We ran r²SCAN+rVV10 on Mn3SnTe4 (R-3m) and found that its mean electron mass is 1.02 electron masses.

We ran r²SCAN+rVV10 on Ba4Bi2O (I4mm) and found that its mean electron mass is 0.24 electron masses.

When α-ZrNI (Pmmn) is calculated with r²SCAN+rVV10, the mean electron mass is 0.47 electron masses.

When Cr4Se3S3 (R3) is calculated with DFT-r2SCAN, the mean electron mass is 2.76 electron masses.

When Rb2PtS (Cmcm) is calculated with DFT-r2SCAN, the mean electron mass is 0.89 electron masses.

We ran DFT-r2SCAN on TlHF2 (I4/mcm) and found that its mean electron mass is 0.48 electron masses.

We ran r²SCAN+rVV10 on wurtz-stannite AgCd2GaSe4 and found that its mean electron mass is 0.11 electron masses.

When NaZnBN2 (I-4m2) is calculated with DFT-r2SCAN, the mean electron mass is 0.40 electron masses.

We ran r²SCAN+D4 on Hg2UO4 (mercury uranium oxide) (P2/m) and found that its mean electron mass is 6.00 electron masses.

We ran DFT-r2SCAN on Sr2ZnTeO6 (Fm-3m) and found that its mean electron mass is 0.28 electron masses.

When LiSiON (Pca21) is calculated with DFT-r2SCAN, the mean electron mass is 0.52 electron masses.

We ran DFT-r2SCAN on Ba3SnSe3S (R3m) and found that its mean electron mass is 0.30 electron masses.